r2SCAN+rVV10 predicts that a surface Ga atom (bonded to 3 O, and to N of the adsorbate; 0.9 Å below the adsorbate-free surface's top heavy atom) beside reacted Hf(NEtMe)4 (turned into C12H33HfN4 (with H from the slab, on Ga and O)) on OH-terminated amorphous InGaZnO4 (6.9 OH nm⁻²) (adsorbate coverage of 0.43 per nm²) (remark: one small patch, and a learned potential made the glass; the surface is metastable, as it has a lower form; other products may be lower) has a smallest bond length d(Ga–O) of 1.84 Å, a longest Ga–O bond of 1.89 Å and a Ga–N(ads) bond length of 1.97 Å.

r2SCAN+rVV10 gives a surface Ga atom (bonded to 5 O, and to N of the adsorbate; 1.6 Å below the adsorbate-free surface's top heavy atom) beside the adsorbed product of the step O-H* + ZrCp(NMe2)3 → O-Zr(C5H5)(NMe2)2* + HNMe2 on β-phase Ga2O3 (010) facet with a hydroxyl layer of 5.8 terminally bound and 5.8 bridge-bonded OH per nm² (adsorbate coverage of 0.73 per nm²) (remark: the product may have lower forms) a smallest bond length d(Ga–O) of 1.92 Å, a longest Ga–O bond of 2.15 Å and a Ga–N(ads) bond length of 2.11 Å.